Calculated properties

(10-10)-oriented Cs2KI3 surface in P-3m1, thickness t = 13.6 Å / rVV10 / ionization potential 5.34 eV
(100)-oriented Ca5S4Se surface in C2/m, thickness t = 11.6 Å / HSE06 / ionization potential 4.30 eV
BeZn2Te3, slab model of the (100) surface, approximately 8 Å thick, {110} in cubic notation, with selenium replacing the outermost tellurium / HISS / ionization potential 6.20 eV
(11-20)-oriented BaSrZn2Sn2 surface in P-3m1, thickness t = 4.6 Å / optB88-vdW / ionization potential 3.32 eV
InGa2Te3 in Cm, 2D sheet, 2 ML / r2SCAN+rVV10 / ionization potential 5.16 eV
(010)-oriented HgZn2SSe2 surface in Imm2, thickness t = 6.1 Å / HISS / ionization potential 6.19 eV
HfPt2S3Se3 in Cm, 2D sheet, 2 ML / SCAN+rVV10 (remark: doubtful) / ionization potential 5.75 eV
(0001)-oriented hexagonal K3Bi surface in P63/mmc, thickness t = 5.4 Å / PBEsol / ionization potential 2.37 eV